## α-cristobalite SiO2(101) surface with 4.9 single silanol groups per nm², band of the rock of CH3 bonded to N (the 2nd highest in wavenumber of 3 such; 3 modes per cell) at the reacting site after the step Mg-O-H* + Hf(NMe2)4 → Mg-O-Hf(NMe2)3* + HNMe2 (earlier: MgCp2 binds at O-H and loses Cp as CpH, then H2O replaces the grafted group's Cp with OH, releasing CpH), lateral cell size 1.6 nm²
DFT (PBEsol) results
remark: not checked against measurements; the product may have lower forms
infrared intensity (per cell, field normal to the surface): 3.9 km/mol

## isolated (10-11)-oriented La2O3 film with 6 cation layers, taken from the hexagonal P-3m1 structure, Miller indices referred to a 3.9 × 3.9 × 6.1 Å cell, 2×1 surface cell, 3 H2O adsorbed per 55 Å² cell on each surface
r2SCAN+rVV10 results
remark: the same calculation in HSE06 missed its lab check; sensitive to the arrangement of H; the k-mesh can miss a band edge
ionisation energy (from the bulk band edge, mean of both faces): 5.36 eV

## atomic Al adsorbed on Al/Rh-terminated RhAl(110) precovered with 15.8 Al per nm², simulation cell of 1.01 nm² in the surface plane
RPBE//rev-vdW-DF2 results
remark: the same calculation in rev-vdW-DF2 missed its lab check on clean surfaces; the surface itself rearranges
formation energy (against Al(s)): 0.64 eV
change in adsorption energy from the clean surface (positive if weaker): 1.00 eV

## reaction in water of the H2F3⁻ anion with the silicon nitride model compound Si(NH2)F2-N(SiH3)2 to break the Si–N bond, associative attack at 1 molar etchant, with 3 more water molecules included explicitly
ωB97M-V/SMD//B3LYP-D4 results
remark: this method missed its lab check
electronic energy of the reactant complex relative to the separated reactants: -28.8 kJ/mol
electronic energy of the first transition state relative to the separated reactants (Si-F forms and H transfer): -27.4 kJ/mol
electronic energy of the first intermediate relative to the separated reactants (adduct): -79.8 kJ/mol
electronic energy of the second transition state relative to the separated reactants (2 H transfers): -78.2 kJ/mol
electronic energy of the second intermediate relative to the separated reactants (adduct): -118.2 kJ/mol
electronic energy of the third transition state relative to the separated reactants (Si-F forms and H transfer): -100.4 kJ/mol